| Formula | Space group | Case | Functional | Density of states within about 0.2 eV of the Fermi energy [states/eV per atom] |
|---|---|---|---|---|
| Ga₂CaSr₂Ge₂(010) surface | Immm | 11.6 Å film | HSE06 hybrid DFT | 0.261 |